Calculations on gaseous IrH(C2H5)I(CO)3 with ωB97X-D3(BJ) yield a dipole moment of 3.84 D.
With ωB97X-D3(BJ), we obtain for gaseous Rh(OOH)Cl2 (remark: a ground state's spin is unsure) a dipole moment of 3.31 D.
Calculations on gaseous Co(SiCl3)Cl with ωB97X-D3(BJ) (remark: a ground state's spin is unsure) yield a dipole moment of 0.44 D.
Calculations on gaseous Sc(iPr)Cl2 (name: dichloro(isopropyl)scandium) with ωB97M-V without VV10//ωB97X-D3(BJ) yield a dipole moment of 3.25 D.
With ωB97X-D3(BJ), we obtain for gaseous Mo(SiCl3)Cp2Cl a dipole moment of 7.91 D.
With ωB97X-D3(BJ), we obtain for gaseous PtI2(CO)2 a dipole moment of 0.00 D.
Calculations on gaseous CH3SiHClSiCl(CH3)CH3 with ωB97X-D3(BJ) yield a dipole moment of 0.79 D.
Calculations on gaseous Ru(CH2CHCH2)(N(CH3)2)(cod) (cod: 1,5-cyclooctadiene) with ωB97X-D3(BJ) yield a dipole moment of 1.39 D.
With ωB97X-D3(BJ), we obtain for gaseous triplet CuH(acac)Cl (acac: acetylacetonate) (remark: a species has a lower, rearranged form; a species is a high-lying triplet, not what would really form) a dipole moment of 6.84 D.
Calculations on gaseous Ta(OH)4F with ωB97X-D3(BJ) yield a dipole moment of 0.06 D.
Calculations on gaseous Si(GeH3)(NMe2)3 (name: tris(dimethylamino)(germyl)silane) with ωB97M-V without VV10//ωB97X-D3(BJ) yield a dipole moment of 2.08 D.
Calculations on gaseous La(vinyl)3 (name: trivinyllanthanum) with ωB97M-V without VV10//ωB97X-D3(BJ) yield a dipole moment of 2.30 D.
Calculations on gaseous Pt(MeCp)Cl3 with ωB97X-D3(BJ) yield a dipole moment of 10.14 D.
Calculations on gaseous Al(CH2CHCH2)(N(CH3)2)2 with ωB97X-D3(BJ) yield a dipole moment of 0.84 D.
With ωB97X-D3(BJ), we obtain for gaseous RuO(HCOO)F3 a dipole moment of 3.12 D.
With rev-vdW-DF2, we obtain for gaseous V(C13H19)2 (C13H19 has SMILES C=C(C)[CH-]C1=CCC2CC1C2(C)C) (from the crystal with space group P212121, Z = 8 per primitive cell) a dipole moment of 0.01 D and an average V–C bond length of 2.218 Å.